crystal; system; functional; remark; N–B stretching force constant for the nearest B atom [eV/Å²]; N–P stretching force constant for the nearest P atom [eV/Å²]; k_stretch(N–P) for the 2nd closest P atom to N [eV/Å²]; k_stretch(N–B) for the 2nd closest B atom to N [eV/Å²]
cubic boron monophosphide; interstitial N atom (N_{i}), defect charge of -1; r²SCAN; rough, as an atom is too loosely held to be harmonic; 32.7; 40.7; 1.2; 2.8